* protonolysis reaction TiCl₄(g) + CH₃OH(g) → Ti(CH₃O)Cl₃(g) + HCl(g): transition-state theory with Eckart tunneling on CCSD(T)//ωB97X-D3(BJ) (remark: the same calculation in ωB97M-V missed its lab check on rates; its basis overbinds saddles with such heavy atoms, so the barrier is probably too low) decadic logarithm of the reaction rate constant in cm³ per molecule per second at 100 °C in the high-pressure limit -16.6, decadic logarithm of the reaction rate constant in cm³ per molecule per second at 200 °C in the high-pressure limit -16.0, decadic logarithm of the reaction rate constant in cm³ per molecule per second at 300 °C in the high-pressure limit -15.5, decadic logarithm of the reaction rate constant in cm³ per molecule per second at 400 °C in the high-pressure limit -15.1
* the gas-phase protolysis Pt(MeCp)(CH3)3 + HN(CH3)2 → Pt(N(CH3)2)(MeCp)(CH3)2 + CH4: transition-state theory with Eckart tunneling on PW6B95-D3(BJ)//ωB97X-D3(BJ) (remark: the same calculation in ωB97M-V missed its lab check on rates) decadic logarithm of the reaction rate constant in cm³ per molecule per second at 100 °C in the high-pressure limit -41.2, decadic logarithm of the reaction rate constant in cm³ per molecule per second at 200 °C in the high-pressure limit -35.9, decadic logarithm of the reaction rate constant in cm³ per molecule per second at 300 °C in the high-pressure limit -32.3, decadic logarithm of the reaction rate constant in cm³ per molecule per second at 400 °C in the high-pressure limit -29.7
* gas-phase ligand exchange Cu(acac)2 + SiH2Cl2 → CuH(acac) + SiHCl2OC(CH3)(CHC(CH3)(O)), acac: acetylacetonate: transition-state theory with Eckart tunneling on ωB97M-V//ωB97X-D3(BJ) (remark: not checked against measurements) decadic logarithm of the reaction rate constant in cm³ per molecule per second at 100 °C in the high-pressure limit -22.4, decadic logarithm of the reaction rate constant in cm³ per molecule per second at 200 °C in the high-pressure limit -21.0, decadic logarithm of the reaction rate constant in cm³ per molecule per second at 300 °C in the high-pressure limit -20.0, decadic logarithm of the reaction rate constant in cm³ per molecule per second at 400 °C in the high-pressure limit -19.4
* gas-phase reaction MoOF4 + Si(OH)(CH3)(OSiH3)2 → MoO(OSi(CH3)(OSiH3)2)F3 + HF, second reactant: a molecular model of a silanol beside a methyl; surface modeled: a low-k organosilicate: transition-state theory with Eckart tunneling on PW6B95-D3(BJ)//ωB97X-D3(BJ) (ωB97X-V for some structures) (remark: not checked against measurements) decadic logarithm of the reaction rate constant in cm³ per molecule per second at 100 °C in the high-pressure limit -16.1, decadic logarithm of the reaction rate constant in cm³ per molecule per second at 200 °C in the high-pressure limit -16.1, decadic logarithm of the reaction rate constant in cm³ per molecule per second at 300 °C in the high-pressure limit -16.1, decadic logarithm of the reaction rate constant in cm³ per molecule per second at 400 °C in the high-pressure limit -16.0
* the gas-phase oxidative addition Ir(CH2CHCH2)(CO)3 + NH3 → IrH(CH2CHCH2)(NH2)(CO)3: transition-state theory with Eckart tunneling on PBE0-D3(BJ)//ωB97X-D3(BJ) (remark: the same calculation in ωB97M-V missed its lab check on rates; may be far slower at low pressure) decadic logarithm of the reaction rate constant in cm³ per molecule per second at 100 °C in the high-pressure limit -38.5, decadic logarithm of the reaction rate constant in cm³ per molecule per second at 200 °C in the high-pressure limit -33.1, decadic logarithm of the reaction rate constant in cm³ per molecule per second at 300 °C in the high-pressure limit -29.6, decadic logarithm of the reaction rate constant in cm³ per molecule per second at 400 °C in the high-pressure limit -27.1
* SiHCl₃ + SiH₃ → SiHCl₂ + SiH₃Cl (abstraction, gas phase): transition-state theory with Eckart tunneling on r2SCAN-D4//ωB97X-D3(BJ) decadic logarithm of the reaction rate constant in cm³ per molecule per second at 100 °C in the high-pressure limit -22.9, decadic logarithm of the reaction rate constant in cm³ per molecule per second at 200 °C in the high-pressure limit -20.9, decadic logarithm of the reaction rate constant in cm³ per molecule per second at 300 °C in the high-pressure limit -19.5, decadic logarithm of the reaction rate constant in cm³ per molecule per second at 400 °C in the high-pressure limit -18.5
* gas-phase silylation reaction AlH(CH₃)₂ + Si₂H₆ → Al(SiH₃)(CH₃)₂ + SiH₄: transition-state theory with Eckart tunneling on PW6B95-D3(BJ)//ωB97X-D3(BJ) (remark: not checked against measurements) decadic logarithm of the reaction rate constant in cm³ per molecule per second at 100 °C in the high-pressure limit -22.2, decadic logarithm of the reaction rate constant in cm³ per molecule per second at 200 °C in the high-pressure limit -20.6, decadic logarithm of the reaction rate constant in cm³ per molecule per second at 300 °C in the high-pressure limit -19.5, decadic logarithm of the reaction rate constant in cm³ per molecule per second at 400 °C in the high-pressure limit -18.7
* metathesis reaction MoO₂Cl₂ + SiH₂Cl₂ → MoH(O)₂Cl + SiHCl₃ in the gas phase: transition-state theory with Eckart tunneling on CCSD(T)//ωB97X-D3(BJ) (remark: not checked against measurements; its basis overbinds saddles with such heavy atoms, so the barrier is probably too low) decadic logarithm of the reaction rate constant in cm³ per molecule per second at 100 °C in the high-pressure limit -29.4, decadic logarithm of the reaction rate constant in cm³ per molecule per second at 200 °C in the high-pressure limit -26.4, decadic logarithm of the reaction rate constant in cm³ per molecule per second at 300 °C in the high-pressure limit -24.4, decadic logarithm of the reaction rate constant in cm³ per molecule per second at 400 °C in the high-pressure limit -23.0
* gas-phase reaction Hf(CH3O)(MeCp)2(CH3) + cyclo[NHSiH2NHSiH2] → Hf(cyclo[NSiH2NHSiH2])(CH3O)(MeCp)(CH3) + MeCpH, second reactant: a molecular model of a silazane ring of two Si; surface modeled: silicon nitride; MeCpH: 1-methylcyclopentadiene: transition-state theory with Eckart tunneling on PW6B95-D3(BJ)//ωB97X-D3(BJ) (remark: not checked against measurements; a structure keeps a stray imaginary mode) decadic logarithm of the reaction rate constant in cm³ per molecule per second at 100 °C in the high-pressure limit -30.7, decadic logarithm of the reaction rate constant in cm³ per molecule per second at 200 °C in the high-pressure limit -27.6, decadic logarithm of the reaction rate constant in cm³ per molecule per second at 300 °C in the high-pressure limit -25.5, decadic logarithm of the reaction rate constant in cm³ per molecule per second at 400 °C in the high-pressure limit -24.0
* gas-phase reaction of W(CO)₅ with HCl giving the oxidative-addition product WHCl(CO)₅: transition-state theory with Eckart tunneling on ωB97M-V//ωB97X-D3(BJ) (remark: this method missed its lab check on rates; overstated, as the saddle lies below the reactants; may be far slower at low pressure) decadic logarithm of the reaction rate constant in cm³ per molecule per second at 100 °C in the high-pressure limit -9.6, decadic logarithm of the reaction rate constant in cm³ per molecule per second at 200 °C in the high-pressure limit -10.0, decadic logarithm of the reaction rate constant in cm³ per molecule per second at 300 °C in the high-pressure limit -10.4, decadic logarithm of the reaction rate constant in cm³ per molecule per second at 400 °C in the high-pressure limit -10.6
* gas-phase reaction Hf(MeCp)2(CH3)2 + B(OH)(OSiH3)2 → Hf(OB(OSiH3)2)(MeCp)2(CH3) + CH4, second reactant: a molecular model of boron's hydroxyl; surface modeled: silica: transition-state theory with Eckart tunneling on r2SCAN-D4//ωB97X-D3(BJ) (remark: not checked against measurements) decadic logarithm of the reaction rate constant in cm³ per molecule per second at 100 °C in the high-pressure limit -19.9, decadic logarithm of the reaction rate constant in cm³ per molecule per second at 200 °C in the high-pressure limit -19.4, decadic logarithm of the reaction rate constant in cm³ per molecule per second at 300 °C in the high-pressure limit -19.1, decadic logarithm of the reaction rate constant in cm³ per molecule per second at 400 °C in the high-pressure limit -18.9
* gas-phase reaction of PtCl₂(CO) with CH₄ giving the oxidative-addition product PtH(CH₃)Cl₂(CO): transition-state theory with Eckart tunneling on PBE0-D3(BJ)//ωB97X-D3(BJ) (remark: the same calculation in ωB97M-V missed its lab check on rates; may be far slower at low pressure) decadic logarithm of the reaction rate constant in cm³ per molecule per second at 100 °C in the high-pressure limit -20.0, decadic logarithm of the reaction rate constant in cm³ per molecule per second at 200 °C in the high-pressure limit -18.5, decadic logarithm of the reaction rate constant in cm³ per molecule per second at 300 °C in the high-pressure limit -17.4, decadic logarithm of the reaction rate constant in cm³ per molecule per second at 400 °C in the high-pressure limit -16.6
* the gas-phase abstraction WH2Cp2 + NH2 → WHCp2 + NH3: transition-state theory with Eckart tunneling on PBE0-D3(BJ)//ωB97X-D3(BJ) (remark: not checked against measurements; overstated, as the saddle lies below the reactants; strong spin-orbit coupling is left out) decadic logarithm of the reaction rate constant in cm³ per molecule per second at 100 °C in the high-pressure limit -10.8, decadic logarithm of the reaction rate constant in cm³ per molecule per second at 200 °C in the high-pressure limit -11.1, decadic logarithm of the reaction rate constant in cm³ per molecule per second at 300 °C in the high-pressure limit -11.3, decadic logarithm of the reaction rate constant in cm³ per molecule per second at 400 °C in the high-pressure limit -11.3
* gas-phase reaction CH3C(O)OH + SiH(NH2)3 → H2 + Si(NH2)3(OC(O)(CH3)), second reactant: a molecular model of a hydride on nitride; surface modeled: silicon nitride: transition-state theory with Eckart tunneling on PW6B95-D3(BJ)//ωB97X-D3(BJ) (remark: not checked against measurements) decadic logarithm of the reaction rate constant in cm³ per molecule per second at 100 °C in the high-pressure limit -25.8, decadic logarithm of the reaction rate constant in cm³ per molecule per second at 200 °C in the high-pressure limit -23.7, decadic logarithm of the reaction rate constant in cm³ per molecule per second at 300 °C in the high-pressure limit -22.3, decadic logarithm of the reaction rate constant in cm³ per molecule per second at 400 °C in the high-pressure limit -21.3
* addition channel of the gas-phase RuO₄ + H₂O reaction leading to RuO₃(OH)₂: transition-state theory with Eckart tunneling on PBE0-D3(BJ)//ωB97X-D3(BJ) (remark: not checked against measurements; may be far slower at low pressure) decadic logarithm of the reaction rate constant in cm³ per molecule per second at 100 °C in the high-pressure limit -30.3, decadic logarithm of the reaction rate constant in cm³ per molecule per second at 200 °C in the high-pressure limit -26.6, decadic logarithm of the reaction rate constant in cm³ per molecule per second at 300 °C in the high-pressure limit -24.1, decadic logarithm of the reaction rate constant in cm³ per molecule per second at 400 °C in the high-pressure limit -22.4
* gas-phase silylation reaction TiF₄ + Si₂H₆ → Ti(SiH₃)F₃ + SiH₃F: transition-state theory with Eckart tunneling on r2SCAN-D4//ωB97X-D3(BJ) (remark: not checked against measurements) decadic logarithm of the reaction rate constant in cm³ per molecule per second at 100 °C in the high-pressure limit -34.5, decadic logarithm of the reaction rate constant in cm³ per molecule per second at 200 °C in the high-pressure limit -30.1, decadic logarithm of the reaction rate constant in cm³ per molecule per second at 300 °C in the high-pressure limit -27.2, decadic logarithm of the reaction rate constant in cm³ per molecule per second at 400 °C in the high-pressure limit -25.2
* metathesis reaction MoO₂Br₂ + AlH₃ → MoH(O)₂Br + AlH₂Br in the gas phase: transition-state theory with Eckart tunneling on ωB97M-V//ωB97X-D3(BJ) (remark: not checked against measurements; in ωB97M-V at 300 °C it's limited by collisions, so only an upper bound; overstated, as the saddle lies below the reactants) decadic logarithm of the reaction rate constant in cm³ per molecule per second at 100 °C in the high-pressure limit -9.4, decadic logarithm of the reaction rate constant in cm³ per molecule per second at 200 °C in the high-pressure limit -9.3, decadic logarithm of the reaction rate constant in cm³ per molecule per second at 300 °C in the high-pressure limit -9.3, decadic logarithm of the reaction rate constant in cm³ per molecule per second at 400 °C in the high-pressure limit -9.3
* gas-phase reaction between SiCl(CH₃)₃ and SiH₂ yielding the insertion product CH₃SiH₂SiCl(CH₃)CH₃: transition-state theory with Eckart tunneling on ωB97M-V//ωB97X-D3(BJ) (remark: this method missed its lab check on rates; may be far slower at low pressure) decadic logarithm of the reaction rate constant in cm³ per molecule per second at 100 °C in the high-pressure limit -19.8, decadic logarithm of the reaction rate constant in cm³ per molecule per second at 200 °C in the high-pressure limit -18.6, decadic logarithm of the reaction rate constant in cm³ per molecule per second at 300 °C in the high-pressure limit -17.8, decadic logarithm of the reaction rate constant in cm³ per molecule per second at 400 °C in the high-pressure limit -17.2
* gas-phase protolysis Rh(acac)3 + HCl → Rh(acac)2Cl + Hacac, Hacac: acetylacetone (enol), acac: acetylacetonate: transition-state theory with Eckart tunneling on PW6B95-D3(BJ)//ωB97X-D3(BJ) (remark: the same calculation in ωB97M-V missed its lab check on rates) decadic logarithm of the reaction rate constant in cm³ per molecule per second at 100 °C in the high-pressure limit -26.4, decadic logarithm of the reaction rate constant in cm³ per molecule per second at 200 °C in the high-pressure limit -23.6, decadic logarithm of the reaction rate constant in cm³ per molecule per second at 300 °C in the high-pressure limit -21.7, decadic logarithm of the reaction rate constant in cm³ per molecule per second at 400 °C in the high-pressure limit -20.4
* the gas-phase protolysis WCl5 + HCOOH → W(HCOO)Cl4 + HCl: transition-state theory with Eckart tunneling on PBE0-D3(BJ)//ωB97X-D3(BJ) (remark: the same calculation in ωB97M-V missed its lab check on rates; strong spin-orbit coupling is left out) decadic logarithm of the reaction rate constant in cm³ per molecule per second at 100 °C in the high-pressure limit -15.6, decadic logarithm of the reaction rate constant in cm³ per molecule per second at 200 °C in the high-pressure limit -15.2, decadic logarithm of the reaction rate constant in cm³ per molecule per second at 300 °C in the high-pressure limit -14.8, decadic logarithm of the reaction rate constant in cm³ per molecule per second at 400 °C in the high-pressure limit -14.6
* metathesis reaction TiF₄ + SiCl₄ → TiClF₃ + SiCl₃F in the gas phase: transition-state theory with Eckart tunneling on PBE0-D3(BJ)//ωB97X-D3(BJ) (remark: not checked against measurements) decadic logarithm of the reaction rate constant in cm³ per molecule per second at 100 °C in the high-pressure limit -25.6, decadic logarithm of the reaction rate constant in cm³ per molecule per second at 200 °C in the high-pressure limit -23.1, decadic logarithm of the reaction rate constant in cm³ per molecule per second at 300 °C in the high-pressure limit -21.5, decadic logarithm of the reaction rate constant in cm³ per molecule per second at 400 °C in the high-pressure limit -20.4
* gas-phase reaction HfCp2Cl2 + SiF(OH)(OSiH3)2 → Hf(OSiF(OSiH3)2)Cp2Cl + HCl, second reactant: a molecular model of a silanol beside a fluoride; surface modeled: silica: transition-state theory with Eckart tunneling on PBE0-D3(BJ)//ωB97X-D3(BJ) (remark: not checked against measurements; overstated, as the saddle lies below the reactants) decadic logarithm of the reaction rate constant in cm³ per molecule per second at 100 °C in the high-pressure limit -18.1, decadic logarithm of the reaction rate constant in cm³ per molecule per second at 200 °C in the high-pressure limit -18.1, decadic logarithm of the reaction rate constant in cm³ per molecule per second at 300 °C in the high-pressure limit -18.1, decadic logarithm of the reaction rate constant in cm³ per molecule per second at 400 °C in the high-pressure limit -18.0
* gas-phase reaction HfCp2Cl2 + Si(OH)(NH2)3 → Hf(OSi(NH2)3)Cp2Cl + HCl, second reactant: a molecular model of a silanol on nitride; surface modeled: silicon nitride: transition-state theory with Eckart tunneling on PW6B95-D3(BJ)//ωB97X-D3(BJ) (remark: not checked against measurements; overstated, as the saddle lies below the reactants) decadic logarithm of the reaction rate constant in cm³ per molecule per second at 100 °C in the high-pressure limit -15.9, decadic logarithm of the reaction rate constant in cm³ per molecule per second at 200 °C in the high-pressure limit -16.0, decadic logarithm of the reaction rate constant in cm³ per molecule per second at 300 °C in the high-pressure limit -16.1, decadic logarithm of the reaction rate constant in cm³ per molecule per second at 400 °C in the high-pressure limit -16.2
* ScCl₃ + CH₃ → ScCl₂ + CH₃Cl (abstraction, gas phase): transition-state theory with Eckart tunneling on PW6B95-D3(BJ)//ωB97X-D3(BJ) (remark: not checked against measurements; in ωB97M-V at 300 °C it's limited by the products' separation, so only an upper bound) decadic logarithm of the reaction rate constant in cm³ per molecule per second at 100 °C in the high-pressure limit -29.4, decadic logarithm of the reaction rate constant in cm³ per molecule per second at 200 °C in the high-pressure limit -25.3, decadic logarithm of the reaction rate constant in cm³ per molecule per second at 300 °C in the high-pressure limit -22.5, decadic logarithm of the reaction rate constant in cm³ per molecule per second at 400 °C in the high-pressure limit -20.7
* gas-phase reaction MoOF4 + HOSiH2OSiH2OH → MoO(OSiH2OSiH2OH)F3 + HF, second reactant: a molecular model of a pair of neighbouring silanols; surface modeled: silica: transition-state theory with Eckart tunneling on r2SCAN-D4//ωB97X-D3(BJ) (remark: not checked against measurements; a proton relay through the neighboring OH wasn't searched, and can be far lower) decadic logarithm of the reaction rate constant in cm³ per molecule per second at 100 °C in the high-pressure limit -15.5, decadic logarithm of the reaction rate constant in cm³ per molecule per second at 200 °C in the high-pressure limit -15.6, decadic logarithm of the reaction rate constant in cm³ per molecule per second at 300 °C in the high-pressure limit -15.6, decadic logarithm of the reaction rate constant in cm³ per molecule per second at 400 °C in the high-pressure limit -15.6
* metathesis reaction TiF₄ + SiH₂I₂ → TiF₃I + SiH₂FI in the gas phase: transition-state theory with Eckart tunneling on r2SCAN-D4//ωB97X-D3(BJ) (remark: not checked against measurements) decadic logarithm of the reaction rate constant in cm³ per molecule per second at 100 °C in the high-pressure limit -23.2, decadic logarithm of the reaction rate constant in cm³ per molecule per second at 200 °C in the high-pressure limit -21.3, decadic logarithm of the reaction rate constant in cm³ per molecule per second at 300 °C in the high-pressure limit -20.1, decadic logarithm of the reaction rate constant in cm³ per molecule per second at 400 °C in the high-pressure limit -19.2
* gas-phase reaction NH3 + SiH(NH2)3 → H2 + Si(NH2)4, second reactant: a molecular model of a hydride on nitride; surface modeled: silicon nitride: transition-state theory with Eckart tunneling on r2SCAN-D4//ωB97X-D3(BJ) (remark: not checked against measurements) decadic logarithm of the reaction rate constant in cm³ per molecule per second at 100 °C in the high-pressure limit -31.1, decadic logarithm of the reaction rate constant in cm³ per molecule per second at 200 °C in the high-pressure limit -27.7, decadic logarithm of the reaction rate constant in cm³ per molecule per second at 300 °C in the high-pressure limit -25.3, decadic logarithm of the reaction rate constant in cm³ per molecule per second at 400 °C in the high-pressure limit -23.6
* the gas-phase reaction Ru(C2H5)Cp(CO) + SiF(OH)(OSiH3)2 → RuH(OSiF(OSiH3)2)(C2H5)Cp(CO), second reactant: a molecular model of a silanol beside a fluoride; surface modeled: silica: transition-state theory with Eckart tunneling on ωB97M-V//ωB97X-D3(BJ) (remark: not checked against measurements) decadic logarithm of the reaction rate constant in cm³ per molecule per second at 100 °C in the high-pressure limit -26.4, decadic logarithm of the reaction rate constant in cm³ per molecule per second at 200 °C in the high-pressure limit -24.5, decadic logarithm of the reaction rate constant in cm³ per molecule per second at 300 °C in the high-pressure limit -23.3, decadic logarithm of the reaction rate constant in cm³ per molecule per second at 400 °C in the high-pressure limit -22.3
* gas-phase reaction Ru(chd)(CO)2 + SiH3NHSiH3 → RuH(N(SiH3)2)(chd)(CO)2, second reactant: a molecular model of an imide bridge; surface modeled: silicon nitride; chd: 1,3-cyclohexadiene: transition-state theory with Eckart tunneling on r2SCAN-D4//ωB97X-D3(BJ) (remark: not checked against measurements; part of the path wasn't followed, so the barrier may be higher) decadic logarithm of the reaction rate constant in cm³ per molecule per second at 100 °C in the high-pressure limit -24.4, decadic logarithm of the reaction rate constant in cm³ per molecule per second at 200 °C in the high-pressure limit -22.7, decadic logarithm of the reaction rate constant in cm³ per molecule per second at 300 °C in the high-pressure limit -21.6, decadic logarithm of the reaction rate constant in cm³ per molecule per second at 400 °C in the high-pressure limit -20.7
* the gas-phase abstraction Ir(EtCp)(cod) + CH3 → Ir(cyclo[C(CH2CH2)CHCHCHCH])(cod) + CH4, cod: 1,5-cyclooctadiene: transition-state theory with Eckart tunneling on PW6B95-D3(BJ)//ωB97X-D3(BJ) (remark: not checked against measurements) decadic logarithm of the reaction rate constant in cm³ per molecule per second at 100 °C in the high-pressure limit -19.0, decadic logarithm of the reaction rate constant in cm³ per molecule per second at 200 °C in the high-pressure limit -18.0, decadic logarithm of the reaction rate constant in cm³ per molecule per second at 300 °C in the high-pressure limit -17.3, decadic logarithm of the reaction rate constant in cm³ per molecule per second at 400 °C in the high-pressure limit -16.7
* protonolysis reaction Ga(CH₃)₃(g) + CH₃OH(g) → Ga(CH₃O)(CH₃)₂(g) + CH₄(g): transition-state theory with Eckart tunneling on CCSD(T)//ωB97X-D3(BJ) (remark: the same calculation in ωB97M-V missed its lab check on rates; its basis overbinds saddles with such heavy atoms, so the barrier is probably too low) decadic logarithm of the reaction rate constant in cm³ per molecule per second at 100 °C in the high-pressure limit -18.6, decadic logarithm of the reaction rate constant in cm³ per molecule per second at 200 °C in the high-pressure limit -17.7, decadic logarithm of the reaction rate constant in cm³ per molecule per second at 300 °C in the high-pressure limit -17.0, decadic logarithm of the reaction rate constant in cm³ per molecule per second at 400 °C in the high-pressure limit -16.5
* the gas-phase ligand exchange SiH2I2 + SiH3N(CH3)2 → SiHI2N(CH3)2 + SiH4: transition-state theory with Eckart tunneling on ωB97M-V//ωB97X-D3(BJ) (remark: not checked against measurements; part of the path wasn't followed, so the barrier may be higher) decadic logarithm of the reaction rate constant in cm³ per molecule per second at 100 °C in the high-pressure limit -26.6, decadic logarithm of the reaction rate constant in cm³ per molecule per second at 200 °C in the high-pressure limit -24.4, decadic logarithm of the reaction rate constant in cm³ per molecule per second at 300 °C in the high-pressure limit -22.9, decadic logarithm of the reaction rate constant in cm³ per molecule per second at 400 °C in the high-pressure limit -21.9